Calculated properties

Crystal & Space group & Method & Remark & Hole mass (harmonic mean over directions) [m_e] \\
\hline
CaCdV2O7 & C2 & r2SCAN & doubtful: two programs disagree under PBEsol & 3.287 \\
monoclinic GaAlBAs$_2$P & C2 & vdW-DF2 & - & 0.226 \\